Computed values

Sc2FeRu [P4/mmm] | LDA (remark: doubtful: the cell and its end members may not have kept one structure) | energy of mixing from ScFe and ScRu in the Pm-3m structure: 7.194 meV/atom